Crystal, Symmetry, Theory, ΔE_f [eV/atom]
TiSn(BO3)2, R3, DFT (r2SCAN), -2.51